NbPtS2Se2 (space group P-3m1) by DFT-LDA => density of states within about 0.2 eV of the Fermi level 0.510 states/eV per atom
WFe2Ni (space group P4/mmm) by TASK (remark: doubtful) => density of states within about 0.2 eV of the Fermi level 0.711 states/eV per atom, mean Fermi velocity 3.177 10⁵ m/s, spin polarisation near the Fermi level 5.06 %, largest spin moment on one atom 2.079 μB
tetragonal Sn3Ge2Pb (space group #119) by HISS => density of states within about 0.2 eV of the Fermi level 0.018 states/eV per atom
tetragonal AlFeVMo (space group #99), on the lattice of MoMnFeAl by GGA-PBEsol => density of states within about 0.2 eV of the Fermi level 0.984 states/eV per atom, mean Fermi velocity 1.784 10⁵ m/s, spin polarisation near the Fermi level -32.84 %, largest spin moment on one atom 0.969 μB
BaPt2Ni (space group R-3m) by DFT-LDA => density of states within about 0.2 eV of the Fermi level 0.723 states/eV per atom, mean Fermi velocity 4.417 10⁵ m/s
hexagonal NiZrGe (space group #186) by DFT-LDA => density of states within about 0.2 eV of the Fermi level 0.261 states/eV per atom
tetragonal Pt2Mo5Ta (space group #115) by optB88-vdW => density of states within about 0.2 eV of the Fermi level 1.074 states/eV per atom
orthorhombic Au3SF2 (space group #71) by rVV10 => density of states within about 0.2 eV of the Fermi level 0.268 states/eV per atom
tetragonal GaCu2Mg (space group #123), +3.6% shear strain between [100] and [001] by HSE06 hybrid DFT => density of states within about 0.2 eV of the Fermi level 0.234 states/eV per atom, mean Fermi velocity 11.77 10⁵ m/s, energy relative to the unstrained cell 3.508 meV/atom, shear stress 2.239 GPa
ZnPt2In (space group Pmm2) by LDA (VWN) => density of states within about 0.2 eV of the Fermi level 0.273 states/eV per atom, mean Fermi velocity 10.47 10⁵ m/s
rutile NbO2 (space group #136) by PBEsol+U+SOC => density of states within about 0.2 eV of the Fermi level 0.495 states/eV per atom
γ′-Ni3Ti by r2SCAN meta-GGA => density of states within about 0.2 eV of the Fermi level 0.362 states/eV per atom, mean Fermi velocity 2.237 10⁵ m/s
cubic GaMn (space group #198), at 5 GPa by DFT-LDA => density of states within about 0.2 eV of the Fermi level 1.009 states/eV per atom, spin polarisation near the Fermi level -24.84 %, largest spin moment on one atom 2.213 μB
NiAs-type NbS (space group #194), +2% uniaxial strain along [1-100], other dimensions held by mBEEF => density of states within about 0.2 eV of the Fermi level 0.637 states/eV per atom, mean Fermi velocity 5.515 10⁵ m/s, energy relative to the unstrained cell 4.142 meV/atom, uniaxial stress, positive in tension 5.067 GPa
Y3Zn (space group P4/mmm) by DFT-LDA => density of states within about 0.2 eV of the Fermi level 1.138 states/eV per atom, mean Fermi velocity 2.760 10⁵ m/s
trigonal ordered Hf0.5Zr0.5SeTe (space group #164), +0.5% biaxial strain in the (0001) plane by HSE06+D3(BJ) => density of states within about 0.2 eV of the Fermi level 0.173 states/eV per atom, energy relative to the unstrained cell 0.623 meV/atom, mean in-plane stress, positive in tension 0.568 GPa
trigonal ordered VS1.5Te0.5 (space group #156) by r2SCAN+rVV10+SOC => density of states within about 0.2 eV of the Fermi level 0.503 states/eV per atom, largest spin moment on one atom 1.418 μB, largest orbital moment on one atom, in size 0.026 μB
WRe2S5Te (space group P3m1) by r2SCAN+D3(BJ)+SOC => density of states within about 0.2 eV of the Fermi level 0.408 states/eV per atom, largest spin moment on one atom 0.616 μB, largest orbital moment on one atom, in size 0.209 μB
YScZn4 (space group C2/m) by HSE06 hybrid DFT => density of states within about 0.2 eV of the Fermi level 0.413 states/eV per atom
Ta2AlB (space group P63/mmc) by N12 => density of states within about 0.2 eV of the Fermi level 0.243 states/eV per atom
Ti2Ag3 (space group C2/m) by PBEsol+SOC => density of states within about 0.2 eV of the Fermi level 1.019 states/eV per atom, largest spin moment on one atom 0.866 μB, largest orbital moment on one atom, in size 0.007 μB
TiSe2 (space group P63mc), +1.6% biaxial strain in the (0001) plane by rVV10 => density of states within about 0.2 eV of the Fermi level 0.370 states/eV per atom, energy relative to the unstrained cell 4.447 meV/atom, mean in-plane stress, positive in tension 1.932 GPa
tetragonal W3Ta2Nb (space group #123) by r2SCAN meta-GGA => density of states within about 0.2 eV of the Fermi level 0.736 states/eV per atom, Drude plasma energy (mean over directions) 7.773 eV, Drude plasma energy (in the basal plane) 7.966 eV, Drude plasma energy (along c) 7.372 eV, resistivity times mean free path, ρλ (mean over directions) 6.595 10⁻¹⁶ Ω m², resistivity times mean free path, ρλ (in the basal plane) 6.315 10⁻¹⁶ Ω m²
tetragonal Ag2Ni (space group #139) by r2SCAN meta-GGA (remark: doubtful: the average over energy may be far from the value at the Fermi level itself, and can even change the other way) => density of states within about 0.2 eV of the Fermi level 0.670 states/eV per atom, mean Fermi velocity 4.546 10⁵ m/s
rhombohedral Ge9C (space group #160) by OFR2 => density of states within about 0.2 eV of the Fermi level 0.071 states/eV per atom
LaAg2Al2 (space group I4/mmm), -0.75% biaxial strain in the (110) plane by r2SCAN+SOC => density of states within about 0.2 eV of the Fermi level 0.543 states/eV per atom, energy relative to the unstrained cell 0.797 meV/atom, mean in-plane stress, positive in tension -0.850 GPa
tetragonal IrTi2 (space group #140), on the lattice of Zr2Ir by r2SCAN meta-GGA => density of states within about 0.2 eV of the Fermi level 1.139 states/eV per atom
orthorhombic RhIr2Ru3Mo2 (space group #38) by WC => density of states within about 0.2 eV of the Fermi level 0.560 states/eV per atom
Ca2CuGa (space group Fm-3m) by vdW-DF3-opt1 => density of states within about 0.2 eV of the Fermi level 0.641 states/eV per atom, mean Fermi velocity 5.750 10⁵ m/s
cubic Ir7V (space group #225) by rSCAN => density of states within about 0.2 eV of the Fermi level 0.743 states/eV per atom
Heusler SnCo2Mn, +2.25% shear strain between [110] and [001] by r2SCAN meta-GGA => density of states within about 0.2 eV of the Fermi level 0.434 states/eV per atom, mean Fermi velocity 4.834 10⁵ m/s, spin polarisation near the Fermi level 17.87 %, largest spin moment on one atom 3.460 μB, energy relative to the unstrained cell 2.491 meV/atom, shear stress 2.744 GPa; vs experiment: unstrained SnCo2Mn (L2_1, Fm-3m): ordered moment = 3.6 μB (for Mn)
MgAgInSn (space group Cm) by r2SCAN meta-GGA => density of states within about 0.2 eV of the Fermi level 0.289 states/eV per atom, mean Fermi velocity 6.908 10⁵ m/s, Drude plasma energy (mean over directions) 4.729 eV, resistivity times mean free path, ρλ (mean over directions) 20.63 10⁻¹⁶ Ω m²